First-principles data

crystal; case; functional; result
C6H7NO6²⁻(aq); "singlet, protonated at amine N; ligand, in any protonation state: nitrilotriacetate"; ωB97M-V/SMD//B3LYP-D4 with no outer waters; "IAO partial charge of the most negatively charged donor atom -0.76 e; highest IAO charge on any H atom 0.349 e"
aqueous C4H13N3; "singlet; ligand, in any protonation state: diethylenetriamine"; ωB97M-V/SMD//B3LYP-D4 with no outer waters; "IAO partial charge of the most negatively charged donor atom -0.73 e; highest IAO charge on any H atom 0.298 e"
C2O4²⁻(aq); "singlet; ligand, in any protonation state: oxalate"; ωB97M-V/SMD//B3LYP-D4 with no outer waters; IAO partial charge of the most negatively charged donor atom -0.78 e
CH3N5 in water; "singlet, protonated at ring N; ligand, in any protonation state: 5-aminotetrazolate"; ωB97M-V/SMD//B3LYP-D4 with no outer waters; "IAO partial charge of the most negatively charged donor atom -0.41 e; highest IAO charge on any H atom 0.383 e"
C6H5O2(1−) (solvent: water); "singlet, protonated at phenolic O; ligand, in any protonation state: catecholate"; ωB97M-V/SMD//B3LYP-D4 with no outer waters; "IAO partial charge of the most negatively charged donor atom -0.86 e; highest IAO charge on any H atom 0.395 e"
aqueous H3SiO4⁻; "singlet, protonated at O ×3; ligand, in any protonation state: silicate"; ωB97M-V/SMD//B3LYP-D4 with no outer waters; "IAO partial charge of the most negatively charged donor atom -1.24 e; highest IAO charge on any H atom 0.409 e"
C4H14N3⁺(aq); "singlet, protonated at amine N; ligand, in any protonation state: diethylenetriamine"; ωB97M-V/SMD//B3LYP-D4 with no outer waters; "IAO partial charge of the most negatively charged donor atom -0.72 e; highest IAO charge on any H atom 0.355 e"
C4H8NO4⁺(aq); "singlet, protonated at amine N and carboxyl O ×2; ligand, in any protonation state: iminodiacetate"; ωB97M-V/SMD//B3LYP-D4 with no outer waters; "IAO partial charge of the most negatively charged donor atom -0.58 e; highest IAO charge on any H atom 0.440 e"
aqueous C6H11N3O2²⁺; "singlet, protonated at amine N, carboxyl O and ring N ×2; ligand, in any protonation state: L-histidinate"; ωB97M-V/SMD//B3LYP-D4 with no outer waters; "IAO partial charge of the most negatively charged donor atom -0.57 e; highest IAO charge on any H atom 0.445 e"
C6H6O in water; "singlet; ligand, in any protonation state: phenolate"; ωB97M-V/SMD//B3LYP-D4 with no outer waters; "IAO partial charge of the most negatively charged donor atom -0.57 e; highest IAO charge on any H atom 0.419 e"
C6H6O3 in water; "singlet, protonated at phenolic O; ligand, in any protonation state: maltolate"; ωB97M-V/SMD//B3LYP-D4 with no outer waters; "IAO partial charge of the most negatively charged donor atom -0.65 e; highest IAO charge on any H atom 0.414 e"
CH3S(1−) (solvent: water); "singlet; ligand, in any protonation state: methanethiolate"; ωB97M-V/SMD//B3LYP-D4 with no outer waters; IAO partial charge of the most negatively charged donor atom -0.85 e
NO2(1−) (solvent: water); "singlet; ligand, in any protonation state: nitrite"; ωB97M-V/SMD//B3LYP-D4 with no outer waters; IAO partial charge of the most negatively charged donor atom -0.60 e
C2H2O2S²⁻(aq); "singlet; ligand, in any protonation state: thioglycolate"; ωB97M-V/SMD//B3LYP-D4 with no outer waters; IAO partial charge of the most negatively charged donor atom -0.82 e